{"compound": "Mn₄Na₃Sb₄", "space_group": "P4mm", "method": "r2SCAN", "largest atomic magnetic moment [μ_B]": 4.09, "volume magnetization μ0M [T]": 0.00, "magnitude of the spin polarisation of the Fermi-level density of states [%]": 0.0, "E(lowest non-FM order) − E(FM) [meV per magnetic atom]": -196}
{"compound": "Ni₂Co₂La₂P₃", "space_group": "I4̄m2", "method": "r2SCAN", "largest atomic magnetic moment [μ_B]": 0.94, "volume magnetization μ0M [T]": 0.00, "magnitude of the spin polarisation of the Fermi-level density of states [%]": 0.0, "E(lowest non-FM order) − E(FM) [meV per magnetic atom]": -1}
{"compound": "Ga₂Mn₂O₇", "space_group": "Fd3̄m", "method": "r2SCAN", "largest atomic magnetic moment [μ_B]": 2.50, "volume magnetization μ0M [T]": 0.67, "E(lowest non-FM order) − E(FM) [meV per magnetic atom]": 13}
{"compound": "U₂C₃N", "space_group": "C2/m", "method": "r2SCAN", "largest atomic magnetic moment [μ_B]": 1.26, "volume magnetization μ0M [T]": 0.00, "magnitude of the spin polarisation of the Fermi-level density of states [%]": 0.0}
{"compound": "TiCsBr₃", "space_group": "P6₃/mmc", "method": "r2SCAN+rVV10", "largest atomic magnetic moment [μ_B]": 1.45, "volume magnetization μ0M [T]": 0.00}
{"compound": "GdI₂Cl", "space_group": "C2/m", "method": "r2SCAN+rVV10", "largest atomic magnetic moment [μ_B]": 6.95, "volume magnetization μ0M [T]": 0.00, "E(lowest non-FM order) − E(FM) [meV per magnetic atom]": -1}
{"compound": "LiMo2O4", "space_group": "P-1", "method": "r2SCAN+U", "largest atomic magnetic moment [μ_B]": 1.70, "volume magnetization μ0M [T]": 0.00, "E(lowest non-FM order) − E(FM) [meV per magnetic atom]": -117}
{"compound": "Sr2Cu(OH)6", "space_group": "P21/c", "method": "r2SCAN", "remark": "the magnetic order is undecided", "largest atomic magnetic moment [μ_B]": 0.68, "volume magnetization μ0M [T]": 0.00, "E(lowest non-FM order) − E(FM) [meV per magnetic atom]": 0.0}